* GeSiN2O (Cm), Ga_Si center, doped with 25% gallium: DFT (LDA) (remark: doubtful: the run may have ended in a false, metastable or unconverged electronic or spin state) total spin moment ms of the cell 0.010 μB, largest on-site spin moment 0.003 μB
* ordered In0.375Al0.625P (Cm), Sb_P center (site 8 of 8), 1 of 16 replaced: DFT-PBEsol substitution energy 1.1 eV
* Bi2Sb2SeTe5 (Cm), 2D sheet, 2 monolayers: PBE+D3(BJ) computed smallest direct gap 0.447 eV
* Al3In3WO12 (R3): DFT-r2SCAN computed E_gap 3.5 eV